Calculations on CaAg2InS4 (I-42m) with r²SCAN yield a barycentre of the filled part of the S 3p band referenced to the Fermi energy of -3.00 eV.
Calculations on tetragonal BaCe2ZnS5 (I4/mcm, no. 140) with r²SCAN yield an electron density-of-states effective mass of 0.60 mₑ, an effective DOS Nc (T = 300 K) of 1.2e+19 cm^-3, a ΔE to next CB (same spin) of 0.17 eV, an energy of the opposite-spin conduction band minimum above the CBM of 0.32 eV, an effective mass of a hole (m*h) of 29 mₑ and a hole density-of-states effective mass of 8.0 mₑ.